Relaxed structures from a DFT study of interstitial C at the 1/2⟨111⟩ edge dislocation in Nb (Im-3m)

They can include metastable forms and reference structures, such as a clean host or a free molecule. Learned potentials proposed many of the starting structures, and made any amorphous part.

The defect in the dipole's cell (CNb414), relaxed in PBEsol with the first 227 atoms held:
415
Lattice="32.6508 0 0 0.5205 27.8185 -2.6723 0 0 8.0168" pbc="T T T"
Nb 0.674 17.587 -1.374
Nb 3.41 17.716 -1.375
Nb 6.192 17.789 -1.361
Nb 11.954 26.943 -1.353
Nb 9.033 27.004 -1.351
Nb 8.995 17.804 -1.336
Nb 3.279 22.367 -1.34
Nb 6.155 22.422 -1.344
Nb 9.017 22.437 -1.348
Nb 32.827 26.71 -1.335
Nb 3.171 26.859 -1.346
Nb 6.121 26.969 -1.348
Nb 3.302 5.685 -0.053
Nb 6.39 5.885 -0.086
Nb 30.233 0.993 -0.014
Nb 0.581 1.146 -0.026
Nb 3.584 1.307 -0.032
Nb 12.477 1.31 0.004
Nb 6.557 1.438 -0.029
Nb 9.505 1.443 -0.002
Nb 21.5 5.403 -0.008
Nb 24.36 5.384 -0.013
Nb 27.224 5.407 -0.016
Nb 18.624 5.462 0.002
Nb 30.104 5.469 -0.021
Nb 0.351 5.561 -0.037
Nb 15.724 5.557 0.021
Nb 12.765 5.692 0.037
Nb 27.172 10.042 0.006
Nb 29.946 10.129 0.016
Nb 16.091 10.279 -0.03
Nb 32.67 10.267 0.012
Nb 2.693 10.448 0
Nb 13.425 10.468 -0.014
Nb 5.356 10.669 -0.003
Nb 10.761 10.688 -0.009
Nb 8.059 10.792 -0.005
Nb 32.517 15.11 -0.025
Nb 2.559 15.285 -0.034
Nb 5.293 15.411 -0.029
Nb 10.831 15.423 0.014
Nb 8.061 15.461 -0.008
Nb 2.405 20.04 -0.023
Nb 5.227 20.105 -0.019
Nb 8.063 20.132 -0.009
Nb 10.899 20.116 -0.001
Nb 2.25 24.59 0.007
Nb 5.172 24.683 -0.001
Nb 8.065 24.728 -0.011
Nb 10.952 24.707 -0.021
Nb 9.659 5.895 0.06
Nb 4.67 8.166 1.25
Nb 7.227 8.385 1.241
Nb 29.187 3.184 1.31
Nb 32.135 3.3 1.299
Nb 2.482 3.455 1.286
Nb 5.515 3.633 1.29
Nb 8.533 3.694 1.328
Nb 20.587 7.726 1.312
Nb 23.418 7.691 1.316
Nb 26.255 7.699 1.328
Nb 29.085 7.746 1.334
Nb 17.778 7.8 1.318
Nb 31.895 7.833 1.331
Nb 15.009 7.916 1.344
Nb 2.006 7.959 1.305
Nb 31.684 12.628 1.341
Nb 1.711 12.812 1.332
Nb 4.395 12.996 1.317
Nb 12.624 12.958 1.338
Nb 7.131 13.103 1.322
Nb 9.905 13.091 1.343
Nb 1.579 17.634 1.296
Nb 4.333 17.747 1.3
Nb 7.125 17.8 1.319
Nb 9.928 17.796 1.343
Nb 1.353 22.313 1.34
Nb 4.239 22.39 1.33
Nb 7.11 22.431 1.327
Nb 9.97 22.432 1.323
Nb 1.178 26.762 1.334
Nb 4.16 26.903 1.324
Nb 7.095 26.991 1.324
Nb 10.002 26.994 1.32
Nb 14.587 3.4 1.363
Nb 11.556 3.588 1.361
Nb 12.324 8.103 1.392
Nb 9.76 8.363 1.449
Nb 1.583 1.199 2.643
Nb 4.579 1.356 2.639
Nb 7.54 1.46 2.65
Nb 31.067 5.497 2.647
Nb 1.327 5.598 2.631
Nb 4.307 5.744 2.611
Nb 7.445 5.911 2.619
Nb 16.988 10.227 2.637
Nb 0.761 15.171 2.644
Nb 3.465 15.334 2.638
Nb 6.213 15.436 2.649
Nb 3.344 20.066 2.65
Nb 31.23 1.042 2.654
Nb 13.477 1.254 2.675
Nb 10.491 1.409 2.674
Nb 19.585 5.438 2.669
Nb 22.454 5.392 2.662
Nb 25.314 5.388 2.658
Nb 28.182 5.424 2.655
Nb 16.697 5.521 2.687
Nb 13.761 5.641 2.702
Nb 10.708 5.841 2.738
Nb 28.101 10.064 2.683
Nb 30.86 10.171 2.688
Nb 0.913 10.322 2.68
Nb 14.311 10.4 2.653
Nb 3.578 10.52 2.668
Nb 11.655 10.622 2.663
Nb 6.257 10.727 2.669
Nb 8.96 10.781 2.669
Nb 11.748 15.392 2.689
Nb 8.987 15.458 2.673
Nb 6.172 20.118 2.656
Nb 9.008 20.131 2.667
Nb 3.228 24.626 2.676
Nb 6.139 24.705 2.668
Nb 9.026 24.729 2.659
Nb 5.519 8.267 3.889
Nb 27.246 3.13 3.988
Nb 30.165 3.218 3.98
Nb 0.478 3.348 3.967
Nb 15.587 3.345 4.031
Nb 3.492 3.516 3.958
Nb 12.568 3.525 4.036
Nb 6.523 3.672 3.973
Nb 9.539 3.677 4.014
Nb 21.529 7.71 3.985
Nb 24.364 7.689 3.992
Nb 27.2 7.711 4.003
Nb 18.711 7.77 3.987
Nb 30.025 7.771 4.008
Nb 0.172 7.871 3.996
Nb 15.926 7.873 4.006
Nb 2.905 8.016 3.965
Nb 13.208 8.029 4.043
Nb 8.07 8.384 3.988
Nb 32.579 12.689 4.011
Nb 2.602 12.876 4
Nb 13.518 12.897 4.004
Nb 5.299 13.046 3.986
Nb 8.057 13.111 4.001
Nb 10.819 13.059 4.019
Nb 2.492 17.678 3.969
Nb 5.261 17.772 3.977
Nb 8.06 17.805 4
Nb 10.86 17.782 4.021
Nb 2.317 22.342 4.008
Nb 5.198 22.408 4.001
Nb 8.063 22.436 3.999
Nb 10.923 22.423 3.994
Nb 2.176 26.812 4.002
Nb 5.144 26.94 3.997
Nb 8.065 27.003 3.995
Nb 10.976 26.972 3.992
Nb 10.613 8.295 4.126
Nb 32.231 1.093 5.322
Nb 2.585 1.254 5.315
Nb 5.571 1.402 5.312
Nb 11.483 1.362 5.349
Nb 8.523 1.462 5.334
Nb 20.543 5.418 5.339
Nb 23.407 5.386 5.333
Nb 26.268 5.395 5.329
Nb 29.142 5.445 5.326
Nb 32.032 5.528 5.313
Nb 2.31 5.639 5.299
Nb 5.342 5.82 5.266
Nb 26.24 10.027 5.343
Nb 17.893 10.18 5.306
Nb 15.199 10.337 5.321
Nb 1.804 10.383 5.349
Nb 12.541 10.544 5.335
Nb 4.464 10.599 5.34
Nb 9.86 10.743 5.339
Nb 7.158 10.771 5.339
Nb 1.658 15.23 5.313
Nb 4.376 15.377 5.312
Nb 7.136 15.454 5.328
Nb 1.47 20.009 5.324
Nb 4.285 20.088 5.324
Nb 7.117 20.128 5.332
Nb 9.954 20.126 5.343
Nb 4.203 24.656 5.346
Nb 7.102 24.72 5.337
Nb 9.988 24.722 5.328
Nb 17.661 5.49 5.352
Nb 14.746 5.596 5.37
Nb 11.752 5.76 5.393
Nb 8.58 5.912 5.356
Nb 29.026 10.093 5.359
Nb 31.768 10.217 5.36
Nb 9.91 15.445 5.353
Nb 1.266 24.55 5.356
Nb 31.147 3.257 6.648
Nb 1.477 3.4 6.634
Nb 4.504 3.579 6.631
Nb 3.794 8.084 6.621
Nb 6.368 8.347 6.551
Nb 28.215 3.155 6.657
Nb 16.581 3.294 6.699
Nb 13.58 3.459 6.709
Nb 10.547 3.64 6.699
Nb 7.53 3.692 6.659
Nb 19.647 7.746 6.658
Nb 22.473 7.699 6.658
Nb 25.31 7.691 6.669
Nb 28.143 7.726 6.677
Nb 16.848 7.834 6.669
Nb 30.961 7.8 6.679
Nb 1.093 7.912 6.66
Nb 14.101 7.968 6.701
Nb 8.903 8.386 6.742
Nb 30.786 12.571 6.689
Nb 0.82 12.751 6.68
Nb 3.497 12.938 6.667
Nb 11.725 13.014 6.689
Nb 6.211 13.083 6.66
Nb 8.982 13.107 6.681
Nb 11.458 8.194 6.768
Nb 25.3 17.009 -1.376
Nb 22.58 17.054 -1.388
Nb 27.992 17.204 -1.362
Nb 19.891 17.274 -1.373
Nb 30.642 17.418 -1.366
Nb 20.685 22.098 -1.403
Nb 14.746 22.35 -1.362
Nb 17.631 22.255 -1.375
Nb 11.878 22.411 -1.353
Nb 17.926 26.649 -1.355
Nb 14.921 26.813 -1.352
Nb 17.237 17.501 -1.347
Nb 14.541 17.658 -1.325
Nb 11.786 17.761 -1.321
Nb 27.135 22.006 -1.277
Nb 30.115 22.171 -1.307
Nb 33.038 22.282 -1.328
Nb 23.892 26.369 -1.323
Nb 26.844 26.419 -1.315
Nb 20.926 26.487 -1.34
Nb 29.827 26.557 -1.321
Nb 23.981 21.922 -1.247
Nb 21.881 19.599 -0.213
Nb 21.623 14.77 -0.062
Nb 19.233 19.818 -0.081
Nb 24.351 0.822 0.003
Nb 21.439 0.862 0.008
Nb 27.268 0.87 -0.005
Nb 18.481 0.983 0.004
Nb 15.482 1.142 0.003
Nb 21.572 10.044 -0.044
Nb 24.372 10.014 -0.02
Nb 18.803 10.134 -0.044
Nb 24.387 14.696 -0.034
Nb 27.15 14.756 -0.008
Nb 18.921 14.943 -0.042
Nb 29.848 14.926 -0.017
Nb 16.248 15.134 -0.01
Nb 13.563 15.305 0.012
Nb 24.422 19.35 -0.021
Nb 29.541 19.786 0.021
Nb 32.266 19.937 -0.01
Nb 16.501 19.968 -0.017
Nb 13.715 20.063 -0.001
Nb 25.895 24.148 0.041
Nb 22.868 24.184 0.03
Nb 28.928 24.298 0.039
Nb 19.82 24.363 -0.002
Nb 16.811 24.504 -0.036
Nb 31.938 24.461 0.023
Nb 13.857 24.631 -0.027
Nb 26.931 19.558 0.092
Nb 20.501 3.149 1.342
Nb 23.395 3.097 1.333
Nb 26.282 3.113 1.319
Nb 20.69 12.436 1.279
Nb 23.448 12.362 1.297
Nb 26.227 12.372 1.33
Nb 28.979 12.471 1.345
Nb 17.973 12.586 1.292
Nb 15.296 12.769 1.314
Nb 23.481 17.036 1.286
Nb 26.201 17.066 1.301
Nb 20.792 17.223 1.277
Nb 28.877 17.281 1.312
Nb 18.133 17.442 1.308
Nb 31.53 17.48 1.302
Nb 15.447 17.612 1.337
Nb 21.654 22.035 1.287
Nb 18.644 22.209 1.279
Nb 15.715 22.32 1.305
Nb 12.832 22.394 1.318
Nb 21.919 26.442 1.341
Nb 18.926 26.595 1.322
Nb 30.825 26.607 1.348
Nb 15.919 26.761 1.32
Nb 12.935 26.908 1.32
Nb 17.57 3.25 1.351
Nb 12.709 17.734 1.352
Nb 24.935 21.89 1.428
Nb 28.121 22.069 1.388
Nb 31.099 22.211 1.36
Nb 24.875 26.364 1.354
Nb 27.832 26.457 1.357
Nb 22.713 19.49 2.513
Nb 20.123 19.738 2.526
Nb 22.502 10.025 2.633
Nb 19.721 10.096 2.624
Nb 22.528 14.728 2.614
Nb 19.81 14.864 2.618
Nb 17.419 19.922 2.627
Nb 17.817 24.451 2.637
Nb 14.835 24.594 2.642
Nb 11.913 24.689 2.649
Nb 22.414 0.844 2.677
Nb 25.322 0.828 2.671
Nb 19.473 0.94 2.676
Nb 28.253 0.909 2.665
Nb 16.481 1.09 2.676
Nb 25.306 10.016 2.661
Nb 25.315 14.696 2.65
Nb 28.057 14.808 2.661
Nb 30.74 14.986 2.652
Nb 17.141 15.067 2.653
Nb 14.462 15.252 2.677
Nb 25.238 19.389 2.718
Nb 27.783 19.636 2.734
Nb 30.439 19.845 2.681
Nb 0.539 19.973 2.656
Nb 14.645 20.034 2.661
Nb 11.838 20.103 2.673
Nb 23.871 24.141 2.685
Nb 20.847 24.25 2.653
Nb 26.9 24.179 2.713
Nb 29.937 24.354 2.706
Nb 32.932 24.508 2.69
Nb 24.393 16.969 3.949
Nb 21.675 17.09 3.929
Nb 19.606 22.143 3.941
Nb 21.469 3.125 4.013
Nb 24.358 3.096 4
Nb 18.552 3.21 4.02
Nb 24.376 12.349 3.982
Nb 21.602 12.395 3.956
Nb 27.152 12.396 4.009
Nb 18.869 12.522 3.957
Nb 29.887 12.517 4.017
Nb 16.186 12.704 3.981
Nb 27.102 17.127 3.975
Nb 19.002 17.352 3.961
Nb 29.757 17.353 3.982
Nb 32.425 17.536 3.973
Nb 16.34 17.553 3.998
Nb 13.631 17.699 4.023
Nb 22.669 21.911 4.03
Nb 29.126 22.122 4.037
Nb 32.074 22.247 4.024
Nb 16.679 22.288 3.968
Nb 13.792 22.373 3.985
Nb 22.907 26.389 4.014
Nb 25.853 26.378 4.031
Nb 19.926 26.531 4
Nb 28.827 26.504 4.026
Nb 16.917 26.708 3.993
Nb 31.829 26.66 4.015
Nb 13.925 26.864 3.992
Nb 26.033 21.925 4.065
Nb 20.877 19.524 5.13
Nb 23.555 19.315 5.221
Nb 23.385 0.827 5.348
Nb 26.294 0.844 5.341
Nb 29.241 0.95 5.335
Nb 17.485 1.03 5.35
Nb 14.478 1.201 5.348
Nb 23.436 10.015 5.314
Nb 20.644 10.064 5.298
Nb 23.458 14.688 5.298
Nb 26.241 14.714 5.333
Nb 20.71 14.804 5.29
Nb 28.955 14.864 5.33
Nb 18.026 14.994 5.32
Nb 31.627 15.049 5.321
Nb 15.357 15.191 5.345
Nb 18.28 19.874 5.288
Nb 31.345 19.896 5.344
Nb 15.575 20.001 5.328
Nb 12.777 20.086 5.344
Nb 21.862 24.233 5.331
Nb 18.822 24.382 5.319
Nb 15.824 24.553 5.309
Nb 12.884 24.663 5.318
Nb 20.461 0.898 5.352
Nb 12.657 15.353 5.36
Nb 26.091 19.458 5.437
Nb 28.647 19.716 5.381
Nb 24.885 24.127 5.36
Nb 27.91 24.234 5.379
Nb 30.936 24.409 5.372
C 22.314 20.88 5.982
Nb 22.527 12.372 6.633
Nb 19.778 12.477 6.625
Nb 17.077 12.644 6.646
Nb 22.433 3.106 6.681
Nb 25.318 3.099 6.667
Nb 19.528 3.174 6.689
Nb 25.304 12.355 6.666
Nb 28.067 12.429 6.687
Nb 14.406 12.83 6.666

The defect in the dipole's cell (CNb414), relaxed in PBEsol with the first 232 atoms held:
415
Lattice="32.6508 0 0 0.5205 27.8185 -2.6723 0 0 8.0168" pbc="T T T"
Nb 6.192 17.789 -1.361
Nb 14.759 22.342 -1.365
Nb 11.879 22.409 -1.353
Nb 14.924 26.809 -1.356
Nb 11.954 26.943 -1.353
Nb 9.033 27.004 -1.351
Nb 14.547 17.658 -1.321
Nb 8.995 17.804 -1.336
Nb 11.789 17.762 -1.32
Nb 6.155 22.422 -1.344
Nb 9.017 22.437 -1.348
Nb 6.121 26.969 -1.348
Nb 3.302 5.685 -0.053
Nb 6.39 5.885 -0.086
Nb 15.481 1.141 0.003
Nb 3.584 1.307 -0.032
Nb 12.477 1.31 0.004
Nb 6.557 1.438 -0.029
Nb 9.505 1.443 -0.002
Nb 21.5 5.403 -0.008
Nb 24.36 5.384 -0.013
Nb 18.624 5.462 0.002
Nb 30.104 5.469 -0.021
Nb 0.351 5.561 -0.037
Nb 15.724 5.557 0.021
Nb 12.765 5.692 0.037
Nb 21.573 10.046 -0.038
Nb 24.371 10.016 -0.019
Nb 27.172 10.042 0.006
Nb 18.805 10.137 -0.041
Nb 29.946 10.129 0.016
Nb 16.091 10.279 -0.03
Nb 32.67 10.267 0.012
Nb 2.693 10.448 0
Nb 13.425 10.468 -0.014
Nb 5.356 10.669 -0.003
Nb 10.761 10.688 -0.009
Nb 8.059 10.792 -0.005
Nb 16.256 15.135 0.001
Nb 13.566 15.306 0.016
Nb 5.293 15.411 -0.029
Nb 10.831 15.423 0.014
Nb 8.061 15.461 -0.008
Nb 8.063 20.132 -0.009
Nb 10.899 20.116 -0.001
Nb 13.72 20.061 -0.001
Nb 13.863 24.626 -0.031
Nb 8.065 24.728 -0.011
Nb 10.952 24.707 -0.021
Nb 9.659 5.895 0.06
Nb 4.67 8.166 1.25
Nb 7.227 8.385 1.241
Nb 17.57 3.249 1.349
Nb 2.482 3.455 1.286
Nb 5.515 3.633 1.29
Nb 8.533 3.694 1.328
Nb 20.587 7.726 1.312
Nb 23.418 7.691 1.316
Nb 26.255 7.699 1.328
Nb 29.085 7.746 1.334
Nb 17.778 7.8 1.318
Nb 31.895 7.833 1.331
Nb 15.009 7.916 1.344
Nb 2.006 7.959 1.305
Nb 20.691 12.442 1.295
Nb 17.977 12.588 1.302
Nb 1.711 12.812 1.332
Nb 15.299 12.77 1.318
Nb 4.395 12.996 1.317
Nb 12.624 12.958 1.338
Nb 7.131 13.103 1.322
Nb 9.905 13.091 1.343
Nb 15.454 17.611 1.349
Nb 7.125 17.8 1.319
Nb 9.928 17.796 1.343
Nb 15.723 22.312 1.301
Nb 7.11 22.431 1.327
Nb 9.97 22.432 1.323
Nb 12.837 22.391 1.317
Nb 15.924 26.755 1.314
Nb 12.938 26.906 1.319
Nb 7.095 26.991 1.324
Nb 10.002 26.994 1.32
Nb 14.587 3.4 1.363
Nb 11.556 3.588 1.361
Nb 12.324 8.103 1.392
Nb 9.76 8.363 1.449
Nb 12.713 17.734 1.354
Nb 4.579 1.356 2.639
Nb 7.54 1.46 2.65
Nb 31.067 5.497 2.647
Nb 1.327 5.598 2.631
Nb 4.307 5.744 2.611
Nb 7.445 5.911 2.619
Nb 22.504 10.029 2.639
Nb 19.723 10.1 2.63
Nb 16.988 10.227 2.637
Nb 6.213 15.436 2.649
Nb 14.843 24.587 2.638
Nb 11.918 24.685 2.648
Nb 16.484 1.085 2.673
Nb 13.477 1.254 2.675
Nb 10.491 1.409 2.674
Nb 19.585 5.438 2.669
Nb 22.454 5.392 2.662
Nb 28.182 5.424 2.655
Nb 16.697 5.521 2.687
Nb 13.761 5.641 2.702
Nb 10.708 5.841 2.738
Nb 25.306 10.019 2.662
Nb 28.101 10.064 2.683
Nb 30.86 10.171 2.688
Nb 0.913 10.322 2.68
Nb 14.311 10.4 2.653
Nb 3.578 10.52 2.668
Nb 11.655 10.622 2.663
Nb 6.257 10.727 2.669
Nb 8.96 10.781 2.669
Nb 17.146 15.073 2.667
Nb 14.467 15.253 2.684
Nb 11.748 15.392 2.689
Nb 8.987 15.458 2.673
Nb 14.654 20.033 2.669
Nb 6.172 20.118 2.656
Nb 9.008 20.131 2.667
Nb 11.842 20.102 2.672
Nb 6.139 24.705 2.668
Nb 9.026 24.729 2.659
Nb 5.519 8.267 3.889
Nb 18.552 3.208 4.018
Nb 15.587 3.345 4.031
Nb 3.492 3.516 3.958
Nb 12.568 3.525 4.036
Nb 6.523 3.672 3.973
Nb 9.539 3.677 4.014
Nb 21.529 7.71 3.985
Nb 24.364 7.689 3.992
Nb 27.2 7.711 4.003
Nb 18.711 7.77 3.987
Nb 30.025 7.771 4.008
Nb 0.172 7.871 3.996
Nb 15.926 7.873 4.006
Nb 2.905 8.016 3.965
Nb 13.208 8.029 4.043
Nb 8.07 8.384 3.988
Nb 18.876 12.534 3.97
Nb 16.19 12.708 3.986
Nb 2.602 12.876 4
Nb 13.518 12.897 4.004
Nb 5.299 13.046 3.986
Nb 8.057 13.111 4.001
Nb 10.819 13.059 4.019
Nb 16.354 17.561 4.016
Nb 13.632 17.699 4.026
Nb 5.261 17.772 3.977
Nb 8.06 17.805 4
Nb 10.86 17.782 4.021
Nb 8.063 22.436 3.999
Nb 10.923 22.423 3.994
Nb 13.797 22.369 3.985
Nb 5.144 26.94 3.997
Nb 13.928 26.86 3.991
Nb 8.065 27.003 3.995
Nb 10.976 26.972 3.992
Nb 10.613 8.295 4.126
Nb 17.484 1.03 5.343
Nb 14.479 1.197 5.348
Nb 5.571 1.402 5.312
Nb 11.483 1.362 5.349
Nb 8.523 1.462 5.334
Nb 20.543 5.418 5.339
Nb 23.407 5.386 5.333
Nb 29.142 5.445 5.326
Nb 32.032 5.528 5.313
Nb 2.31 5.639 5.299
Nb 5.342 5.82 5.266
Nb 23.437 10.02 5.318
Nb 26.24 10.027 5.343
Nb 20.645 10.069 5.304
Nb 17.893 10.18 5.306
Nb 15.199 10.337 5.321
Nb 1.804 10.383 5.349
Nb 12.541 10.544 5.335
Nb 4.464 10.599 5.34
Nb 9.86 10.743 5.339
Nb 7.158 10.771 5.339
Nb 18.036 15.011 5.334
Nb 4.376 15.377 5.312
Nb 7.136 15.454 5.328
Nb 15.585 20 5.336
Nb 7.117 20.128 5.332
Nb 9.954 20.126 5.343
Nb 12.782 20.083 5.344
Nb 15.83 24.543 5.306
Nb 7.102 24.72 5.337
Nb 9.988 24.722 5.328
Nb 12.888 24.658 5.317
Nb 17.661 5.49 5.352
Nb 14.746 5.596 5.37
Nb 11.752 5.76 5.393
Nb 8.58 5.912 5.356
Nb 29.026 10.093 5.359
Nb 31.768 10.217 5.36
Nb 15.363 15.196 5.351
Nb 9.91 15.445 5.353
Nb 12.66 15.353 5.362
Nb 1.477 3.4 6.634
Nb 4.504 3.579 6.631
Nb 3.794 8.084 6.621
Nb 6.368 8.347 6.551
Nb 19.78 12.485 6.64
Nb 19.529 3.174 6.687
Nb 16.581 3.294 6.699
Nb 13.58 3.459 6.709
Nb 10.547 3.64 6.699
Nb 7.53 3.692 6.659
Nb 19.647 7.746 6.658
Nb 22.473 7.699 6.658
Nb 25.31 7.691 6.669
Nb 28.143 7.726 6.677
Nb 16.848 7.834 6.669
Nb 30.961 7.8 6.679
Nb 1.093 7.912 6.66
Nb 14.101 7.968 6.701
Nb 8.903 8.386 6.742
Nb 17.082 12.647 6.652
Nb 14.409 12.833 6.669
Nb 3.497 12.938 6.667
Nb 11.725 13.014 6.689
Nb 6.211 13.083 6.66
Nb 8.982 13.107 6.681
Nb 11.458 8.194 6.768
Nb 30.635 17.425 -1.381
Nb 0.671 17.588 -1.388
Nb 3.408 17.715 -1.382
Nb 20.638 22.079 -1.374
Nb 17.671 22.244 -1.372
Nb 30.167 22.169 -1.383
Nb 0.422 22.281 -1.373
Nb 3.288 22.365 -1.357
Nb 20.926 26.476 -1.353
Nb 17.928 26.644 -1.357
Nb 29.839 26.569 -1.365
Nb 32.845 26.72 -1.352
Nb 3.177 26.863 -1.354
Nb 25.266 17.007 -1.315
Nb 22.576 17.091 -1.328
Nb 27.976 17.171 -1.35
Nb 19.898 17.296 -1.335
Nb 17.24 17.504 -1.33
Nb 23.735 21.933 -1.29
Nb 27.059 21.952 -1.294
Nb 23.893 26.375 -1.323
Nb 26.848 26.432 -1.338
Nb 21.821 19.534 -0.099
Nb 28.968 24.372 -0.063
Nb 24.354 0.831 -0.006
Nb 21.437 0.86 -0.002
Nb 27.274 0.89 -0.019
Nb 18.482 0.977 -0.001
Nb 30.241 1.004 -0.025
Nb 0.586 1.147 -0.034
Nb 27.225 5.411 -0.017
Nb 24.371 14.696 -0.011
Nb 27.14 14.75 0.006
Nb 21.617 14.773 -0.026
Nb 18.923 14.943 -0.016
Nb 29.845 14.919 -0.016
Nb 32.514 15.11 -0.029
Nb 2.555 15.286 -0.036
Nb 24.362 19.48 0.035
Nb 29.566 19.743 -0.031
Nb 19.223 19.81 -0.032
Nb 32.276 19.932 -0.044
Nb 2.41 20.034 -0.038
Nb 16.505 19.964 -0.013
Nb 5.229 20.103 -0.022
Nb 22.889 24.157 0.008
Nb 25.914 24.156 0.015
Nb 19.84 24.312 -0.032
Nb 16.823 24.495 -0.04
Nb 31.954 24.471 -0.026
Nb 2.256 24.597 -0.012
Nb 5.173 24.684 -0.006
Nb 26.93 19.488 0.098
Nb 28.315 22.073 1.066
Nb 20.499 3.144 1.341
Nb 23.39 3.095 1.328
Nb 26.279 3.126 1.317
Nb 29.191 3.187 1.311
Nb 32.139 3.303 1.298
Nb 23.447 12.362 1.311
Nb 26.226 12.373 1.337
Nb 28.98 12.467 1.348
Nb 31.686 12.629 1.34
Nb 23.467 17.04 1.34
Nb 26.179 17.068 1.337
Nb 20.78 17.211 1.341
Nb 28.867 17.28 1.316
Nb 18.131 17.441 1.341
Nb 31.527 17.478 1.299
Nb 1.577 17.633 1.289
Nb 4.332 17.745 1.296
Nb 21.708 21.982 1.268
Nb 18.651 22.196 1.298
Nb 31.158 22.217 1.298
Nb 1.361 22.313 1.314
Nb 4.24 22.388 1.321
Nb 21.936 26.413 1.324
Nb 27.851 26.495 1.324
Nb 18.935 26.58 1.318
Nb 30.84 26.623 1.329
Nb 1.187 26.769 1.32
Nb 4.162 26.904 1.32
Nb 25.237 21.885 1.437
Nb 24.902 26.358 1.368
Nb 31.237 1.049 2.647
Nb 1.587 1.203 2.641
Nb 0.753 15.177 2.641
Nb 3.462 15.335 2.637
Nb 22.67 19.465 2.582
Nb 20.11 19.736 2.623
Nb 30.41 19.857 2.639
Nb 0.536 19.974 2.632
Nb 3.346 20.062 2.639
Nb 20.867 24.246 2.633
Nb 17.823 24.44 2.629
Nb 22.413 0.831 2.673
Nb 25.324 0.84 2.668
Nb 19.474 0.925 2.673
Nb 28.254 0.928 2.656
Nb 25.311 5.391 2.656
Nb 22.528 14.729 2.65
Nb 25.3 14.702 2.667
Nb 28.047 14.801 2.671
Nb 19.816 14.879 2.653
Nb 30.728 14.996 2.652
Nb 27.7 19.745 2.715
Nb 17.423 19.924 2.654
Nb 23.906 24.131 2.686
Nb 26.918 24.131 2.699
Nb 29.942 24.376 2.651
Nb 32.936 24.512 2.665
Nb 3.235 24.627 2.662
Nb 25.178 19.346 2.769
C 27.093 21.926 2.756
Nb 21.467 3.118 4.008
Nb 24.352 3.097 3.995
Nb 27.246 3.144 3.984
Nb 30.171 3.226 3.978
Nb 0.483 3.352 3.965
Nb 21.605 12.404 3.971
Nb 24.374 12.352 3.991
Nb 27.148 12.393 4.015
Nb 29.885 12.518 4.019
Nb 32.579 12.693 4.009
Nb 24.365 17.009 4.014
Nb 21.668 17.142 4.018
Nb 27.083 17.092 3.995
Nb 19.016 17.373 4.012
Nb 29.723 17.368 3.968
Nb 32.406 17.549 3.959
Nb 2.49 17.679 3.96
Nb 22.688 21.948 3.968
Nb 19.654 22.147 3.964
Nb 28.994 22.127 3.961
Nb 32.075 22.247 3.982
Nb 2.328 22.34 3.985
Nb 16.697 22.281 3.972
Nb 5.202 22.407 3.994
Nb 22.91 26.395 3.998
Nb 25.852 26.418 4.023
Nb 19.935 26.53 3.987
Nb 28.813 26.509 3.981
Nb 16.927 26.699 3.986
Nb 31.827 26.658 4
Nb 2.182 26.812 3.99
Nb 25.765 21.835 4.367
Nb 23.384 0.825 5.34
Nb 20.457 0.888 5.343
Nb 26.296 0.865 5.329
Nb 29.246 0.963 5.326
Nb 32.238 1.098 5.315
Nb 2.589 1.255 5.313
Nb 26.267 5.399 5.328
Nb 23.452 14.709 5.327
Nb 26.224 14.705 5.349
Nb 20.715 14.821 5.322
Nb 28.948 14.86 5.336
Nb 31.625 15.054 5.319
Nb 1.653 15.235 5.308
Nb 23.536 19.454 5.303
Nb 20.978 19.653 5.273
Nb 18.334 19.874 5.318
Nb 31.336 19.9 5.294
Nb 1.476 20.007 5.297
Nb 4.288 20.085 5.315
Nb 21.86 24.203 5.327
Nb 18.834 24.386 5.301
Nb 30.94 24.399 5.307
Nb 1.28 24.551 5.328
Nb 4.208 24.657 5.336
Nb 28.642 19.701 5.371
Nb 24.854 24.182 5.383
Nb 27.9 24.258 5.355
Nb 26.074 19.345 5.5
Nb 31.15 3.259 6.647
Nb 22.525 12.378 6.648
Nb 22.426 3.108 6.677
Nb 25.313 3.111 6.666
Nb 28.217 3.161 6.656
Nb 25.3 12.356 6.673
Nb 28.067 12.421 6.693
Nb 30.788 12.571 6.688
Nb 0.819 12.752 6.678
